Calculated properties

| Crystal | Case | Functional | Remark | Impurity segregation energy at its preferred segregation site, relative to its preferred site in bulk tungsten (negative if bound) [eV] |
|---|---|---|---|---|
| Si solute at the Σ5(001) twist GB in bcc W | with 1.0 solute atoms per square nanometre | RPBE | the same calculation in r2SCAN missed its lab check | -1.46 |